DFT results

O-deficient site (V_O) with added S close to the a-Al2O3/a-InGaZnO4 interface, 0.7 Å into the a-InGaZnO4 from interface 2 | TASK (remark: one site in one model; shallow levels aren't counted; the passivant doesn't stay bonded at the defect; includes a wider rearrangement of the stack; a more oxidized form may be more stable; its depth differs with its charge) | stable charge state at the VBM of amorphous InGaZnO4 6 e